Computed values

* alpha-gallium nitride, F_N, charge +1, spin 1/2, about Cs symmetry, nucleus: Ga with 3 N at 1.95 Å, with the most spin: r2SCAN on HSE06 geometries (remark: this charge is never the stable one) e²qQ/h for ⁶⁹Ga 29.5 MHz, site spin magnetisation (Voronoi-cell integration) 0.355 electrons
* monoclinic InGaZnO4 (IGZO) (P2/m, no. 10), Ga_Zn–N_O, Ga and Zn ordered in rows, charge +1, spin 1/2, on the O site with 2 Ga and 2 Zn at a mean 2.03 Å, about Cs symmetry, nucleus: Ga with 4 O at 1.87 to 2.17 Å and 1 N at 1.96 Å, 1.96 Å from the atom with the most spin, mean of 2 alike: HSE06 e²qQ/h for ⁶⁹Ga 13.7 MHz, quadrupole asymmetry parameter 0.53, site spin magnetisation (Voronoi-cell integration) -0.008 electrons, local s-channel spin population (PAW-sphere projection) -0.006 electrons, p-projected spin magnetization within the atom's PAW sphere -0.009 electrons, d contribution to the site's PAW-sphere spin magnetisation 0.003 electrons
* beta-Ga2O3 (C2/m), vacancy of Ga, charge +1, spin 1, on the Ga site with 4 O at a mean 1.84 Å, about C1 symmetry, nucleus: Ga with 6 O at 1.90 to 2.12 Å, 1.97 Å from the atom with the most spin: HSE06 (remark: a lower, rearranged state exists; the state is in doubt) e²qQ/h for ⁶⁹Ga 18.3 MHz, quadrupole asymmetry parameter 0.04, site spin magnetisation (Voronoi-cell integration) -0.007 electrons, local s-channel spin population (PAW-sphere projection) -0.005 electrons, p-projected spin magnetization within the atom's PAW sphere -0.008 electrons, d contribution to the site's PAW-sphere spin magnetisation 0.001 electrons